A dilute Cu impurity in rocksalt TiN (space group Fm-3m, No. 225) was studied in PBEsol, where its ΔH$_{sol}$(Cu) equals 2.05 eV, its solution enthalpy ΔH$_{sol}$ of Cu at the solid solubility limit equals 2.05 eV, its misfit volume of Cu equals 0.4 Å³ and its ΔH$_{sol}$(saturation) − ΔH$_{sol}$(elemental reference) equals 0.00 eV.
Within r²SCAN+rVV10, K$_6$MgTa$_2$(PO$_4$)$_6$ (space group P3, No. 143) is found to have a ΔE$_f$ of -2.66 eV per atom.
Within r2SCAN, a neutral In vacancy in InZr2N2 (space group R3m) (In-rich) is found to have a defect formation energy of 1.44 eV.
Li$_3$Ag$_4$CuCd$_4$In$_8$S$_{20}$ (space group I-4, No. 82) was studied in r2SCAN, where its electronic contribution to the dielectric constant from r2SCAN equals 6.51.
Cr$_7$IrTa$_8$O$_{32}$ (space group P1, No. 1) was studied in r²SCAN+U, where its volume per atom equals 10.9 Å³/atom.
Within r2SCAN, Mo$_3$B$_2$(221) (space group P4/mbm, No. 127) is found to have a surface energy γ of 3.07 J/m^2.
Rb$_3$Bi$_2$(PO$_4$)$_3$ (space group Ia-3d, No. 230) was studied in derived from HSE06, and from the study of self-trapping (r²SCAN, with the carrier's self-interaction removed), with any spin-orbit correction, where its calculated bandgap with any SOC correction, minus the depth of the electron polaron level equals 1.31 eV.
IrGa$_2$(110) (space group Fm-3m, No. 225) was studied in r2SCAN, where its work function equals 4.61 eV.
the monoclinic Cl1 Ho1 Mo1 O4(20-1) surface (space group C2/m) was studied in r2SCAN, where its surface energy γ equals 0.47 J/m^2.
Within r2SCAN, NaHf$_2$N$_3$ (space group P-3m1, No. 164) is found to have a shear modulus of 95 GPa and an elastic modulus (E) of 234 GPa.
Within r²SCAN+U, perovskite CaFeO$_3$ (space group Pnma, No. 62) is found to have a volume per atom of 10.7 Å³/atom.
The (110) surface of Ca11CdW2O12F12 (space group P1) was studied in r²SCAN+rVV10, where its surface energy γ equals 0.87 J/m^2.
Within r2SCAN, Ca$_5$Sn$_2$Te$_8$(110) (space group Immm, No. 71) is found to have a surface energy γ of 0.29 J/m^2.
Within r2SCAN, Ir$_2$Al (space group P2/m, No. 10) is found to have a ΔE$_f$ of -0.61 eV per atom.
Within r2SCAN, LiSrMgGaSe$_4$ (space group I-4, No. 82) is found to have a volume per atom of 24.8 Å³/atom.
FeVSi$_2$O$_6$ (space group C2/c, No. 15) was studied in r²SCAN+U, where its calculated min. direct gap equals 2.23 eV.